The reaction C6H11O* + H* → C6H12O at a full inhibitor layer of 3-hexyne (bound by hexyne + H* → C6H11*; 3.1 per nm²) on TiN(111), with a full layer of O in the places of the next N, and H on one O in three (1.62 nm² cell) was studied in RPBE//r2SCAN+rVV10 (remark: r2SCAN+rVV10 missed its lab check on layers' densities and losses), where its kinetic barrier equals 1.33 eV, its ΔE_r (products adsorbed on the surface) equals 0.97 eV, its ΔE_rxn (separated products) equals -0.36 eV and its product desorption energy equals -1.33 eV.